Pt3SSe3Te2 [Cm], (010) surface, 7.8 Å film / PET-OMAD-S (machine-learned potential) / specific surface energy: 1.00 J/m^2
rhombohedral Al4 Pt2 Rh1 (101̄1) [R3̄m, No. 166], 10.8 Å thick layer / HSE12s (remark: doubtful: it includes the strain energy of another functional's geometry) / specific surface energy: 1.81 J/m^2
orthorhombic Be1 Cd1 Se2 (100) [Pmn2₁, No. 31], 5.8 Å thick layer / DFT (r2SCAN) / specific surface energy: 0.39 J/m^2
rutile GeO₂ (100), 6.6 Å thick layer / DFT-PBEsol / specific surface energy: 1.05 J/m^2
cubic Ac1 O6 Os1 Rb2 (110) [Fm3̄m, No. 225], 9.2 Å thick layer / DFT (r2SCAN) / specific surface energy: 0.84 J/m^2
monoclinic Ir1 N2 (001) [P2₁/c, No. 14], 9.3 Å thick layer / DFT-PBEsol (remark: doubtful) / specific surface energy: 0.53 J/m^2
tetragonal Ir4 Ti4 Zr5 (110) [I4/m, No. 87], 7.5 Å thick layer / hybrid DFT (HSE06) (remark: doubtful: it includes the strain energy of another functional's geometry) / specific surface energy: 2.32 J/m^2
Rh2CoSe6 [C2/m], (110) surface, 7.2 Å film / MACE-MPA-0 (machine-learned potential) / specific surface energy: 0.82 J/m^2
tetragonal Mg3 Ru1 (100) [I4/mmm, No. 139], 6.1 Å thick layer / DFT (r2SCAN) (remark: doubtful: the cell's symmetry or starting geometry may have kept it from a lower structure) / specific surface energy: 1.14 J/m^2
monoclinic Ba1 Cs2 S4 Sn2 (010) [C2/m, No. 12], 4.1 Å thick layer / hybrid DFT (HSE06) / specific surface energy: 0.19 J/m^2
tetragonal Fe1 Nb2 (100) [I4/mcm, No. 140], 9.0 Å thick layer / DFT-PBEsol / specific surface energy: 2.89 J/m^2
orthorhombic Mo2 Nb3 W1 (100) [Cmmm, No. 65], 4.5 Å thick layer / MACE-MPA-0 (machine-learned potential) (remark: doubtful: the cells may differ in a second way, such as a distortion that only some of them made, so their differences needn't come from the stated change) / specific surface energy: 2.43 J/m^2
tetragonal C5 Hf4 Nb1 (100) [I4/m, No. 87], 14.5 Å thick layer / DFT-PBEsol / specific surface energy: 2.69 J/m^2
monoclinic O8 Sr1 V3 (110) [C2/m, No. 12], 14.0 Å thick layer / DFT-PBEsol / specific surface energy: 1.01 J/m^2
cubic Ho1 Tl3 (111) [Pm3̄m, No. 221], 5.4 Å thick layer / PET-OMat-S (machine-learned potential) / specific surface energy: 0.54 J/m^2
monoclinic Ba2 Hf3 O8 (110) [C2/m, No. 12], 5.7 Å thick layer / DFT (r2SCAN) / specific surface energy: 0.99 J/m^2
tetragonal Ag1 Hf1 Pd2 (110) [P4/mmm, No. 123], 4.8 Å thick layer / hybrid DFT (HSE06) (remark: doubtful: it includes the strain energy of another functional's geometry) / specific surface energy: 1.34 J/m^2
orthorhombic Ni2 Pt1 Ru3 (100) [Pmma, No. 51], 7.4 Å thick layer / PET-OMat-S (machine-learned potential) / specific surface energy: 2.36 J/m^2
Si5CGe4 [Cm], (010) surface, 7.5 Å film / DFT (LDA) (remark: doubtful: it includes the strain energy of another functional's geometry) / specific surface energy: 1.23 J/m^2
tetragonal Bi1 Ti1 Zn1 (001) [I4/mmm, No. 139], 13.7 Å thick layer / PET-OMat-S (machine-learned potential) / specific surface energy: 0.24 J/m^2
orthorhombic Cs2 Se1 (010) [Fdd2, No. 43], 14.4 Å thick layer / DFT (LDA) (remark: doubtful: it includes the strain energy of another functional's geometry) / specific surface energy: 0.13 J/m^2
monoclinic La3 N1 O1 S2 (100) [C2/m, No. 12], 7.8 Å thick layer / N12 (remark: doubtful: it includes the strain energy of another functional's geometry) / specific surface energy: 1.12 J/m^2
rhombohedral Ag1 As1 O3 (101̄1) [R3̄, No. 148], 12.4 Å thick layer / hybrid DFT (HSE06) (remark: doubtful: it includes the strain energy of another functional's geometry) / specific surface energy: 0.41 J/m^2
hexagonal Ga5 Rh1 Zr3 (101̄0) [P6̄2m, No. 189], 5.7 Å thick layer / DFT-PBEsol / specific surface energy: 1.79 J/m^2